Simulation summary

Formula & Space group & Case & Functional & ¹⁷O isotropic hyperfine coupling constant [MHz] & ¹⁷O dipolar hyperfine coupling T (A∥ = a_iso + 2T) [MHz] & ¹⁷O quadrupole coupling constant [MHz] & Voronoi spin population of the atom [electrons] \\
\hline
quartz (silica) & P3221, No. 154 & C(O)–N(O) pair, charge 0, spin 1/2, about C1 symmetry, nucleus: O with 2 Si at 1.61 to 1.62 Å, 2.81 Å from the atom with the most spin & PBEsol on HSE06 geometries & -25.8 & -2.74 & -5.18 & 0.022 \\